PBE predicts that KLaSn₂O₆ (space group Fm3̄m) (remark: doubtful) has a volume per atom of 13.8 Å³ per atom.